With GGA-PBE, we obtain for SrLaGaO$_{4}$ (space group I4mm) (-0.5% biaxial strain parallel to (100)) a total energy per atom referenced to zero strain of 0.559 meV/atom and a mean in-plane stress σ$_{∥}$ (positive = tensile) of -1.341 GPa.
Calculations on Ga$_{4}$TeSe$_{2}$S (space group R3m) (under biaxial strain of +4.5% in the (0001) plane, other dimensions fixed) with PET-OMAD-S+D3(BJ) (machine-learned potential) yield a total energy per atom referenced to zero strain of 31.87 meV/atom and a mean in-plane stress σ$_{∥}$ (positive = tensile) of 4.416 GPa.
With r2SCAN meta-GGA, we obtain for RuNiGe$_{2}$ (space group Pmn2$_{1}$) (under biaxial strain of -3% in the (010) plane, other dimensions fixed) a total energy per atom referenced to zero strain of 32.99 meV/atom and a mean in-plane stress σ$_{∥}$ (positive = tensile) of -13.08 GPa.
With GGA-PBE, we obtain for In$_{3}$AlAs$_{4}$ (space group Cm) (+1% [100] uniaxial strain) a total energy per atom referenced to zero strain of 0.654 meV/atom and a longitudinal stress in uniaxial tension (+) or compression (−) of 0.871 GPa.
Calculations on SrPbTi$_{2}$O$_{6}$ (space group P4/mmm) (under biaxial strain of +1% in the (001) plane, other dimensions fixed) with GGA-PBE yield a total energy per atom referenced to zero strain of 2.689 meV/atom and a mean in-plane stress σ$_{∥}$ (positive = tensile) of 3.837 GPa.
Calculations on B20 CoSi (space group P213) (-0.5% biaxial strain in the (001) plane) with PET-OMAD-S (machine-learned potential) yield a total energy per atom referenced to zero strain of 0.698 meV/atom and a mean in-plane stress σ$_{∥}$ (positive = tensile) of -2.129 GPa.
With PET-OMat-S (machine-learned potential), we obtain for HfZr$_{3}$O$_{8}$ (space group P-4m2) (+3.6% [001] uniaxial strain) a total energy per atom referenced to zero strain of 10.01 meV/atom and a longitudinal stress in uniaxial tension (+) or compression (−) of 7.241 GPa.
Calculations on NiCu2Al (space group R-3m) (+2.25% uniaxial strain along [0001], other dimensions held) with EAM (force field) yield a total energy per atom referenced to zero strain of 3.248 meV/atom and a longitudinal stress in uniaxial tension (+) or compression (−) of 3.619 GPa.
Calculations on Fe2Co3Ni3 (space group P-4m2) (-3% biaxial strain in the (001) plane) with PET-OMat-S (machine-learned potential) yield a total energy per atom referenced to zero strain of 13.02 meV/atom and a mean in-plane stress σ$_{∥}$ (positive = tensile) of -6.699 GPa.
With rSCAN, we obtain for AlB$_{3}$As$_{4}$ (space group P-43m) (-3% biaxial strain parallel to (001)) (remark: doubtful: it includes the strain energy of another functional's geometry) a total energy per atom referenced to zero strain of 25.79 meV/atom.
With PET-OMat-S (machine-learned potential), we obtain for Mn$_{2}$NiAuSb$_{2}$ (space group R3m) (+1% biaxial strain parallel to (0001)) a total energy per atom referenced to zero strain of 1.608 meV/atom and a mean in-plane stress σ$_{∥}$ (positive = tensile) of 1.319 GPa.
Calculations on In3GaSe4 (space group P3m1) (-1% biaxial strain in the (0001) plane) with PET-OMAD-S+D3(BJ) (machine-learned potential) yield a total energy per atom referenced to zero strain of 1.498 meV/atom and a mean in-plane stress σ$_{∥}$ (positive = tensile) of -0.928 GPa.
With PET-OMat-S (machine-learned potential), we obtain for Ba$_{2}$HfReO$_{6}$ (space group P4/mmm) (shear strain of +1.12% between the [110] and [001] directions) a total energy per atom referenced to zero strain of 0.417 meV/atom and a shear component of the stress tensor of 0.837 GPa.
With SevenNet-l3i5 (machine-learned potential), we obtain for Mg$_{10}$TlGa (space group C2) (-4.5% biaxial strain parallel to (001)) a total energy per atom referenced to zero strain of 11.16 meV/atom and a mean in-plane stress σ$_{∥}$ (positive = tensile) of -1.717 GPa.
Calculations on TiSiO$_{4}$ (space group I-4) (under biaxial strain of +1% in the (110) plane, other dimensions fixed) with GGA-PBE yield a total energy per atom referenced to zero strain of 2.592 meV/atom and a mean in-plane stress σ$_{∥}$ (positive = tensile) of 2.227 GPa.
Calculations on rhombohedral perovskite LaGaO$_{3}$ (+1.5% [0001] uniaxial strain) with PET-OMat-S (machine-learned potential) yield a total energy per atom referenced to zero strain of 2.009 meV/atom and a longitudinal stress in uniaxial tension (+) or compression (−) of 3.461 GPa.